Calculated properties

## fluorinated (001)-oriented m-HfO2 slab with 7.6 bridge-bonded F atoms per nm², F atom (bonded to Hf of the surface) of reacted ClF3 (split into ClF2 (on O) and F (on Hf)), at a coverage of 0.95/nm²
r²SCAN ΔSCF on r²SCAN+rVV10 geometries results
remark: its lab check passed, but had no case like this; one of several forms of this termination; the surface is metastable, as it has a lower form; other products may be lower
F 1s BE (vs. E_vac of the adsorbate-free surface, one-point calibration to experiment): 689.89 eV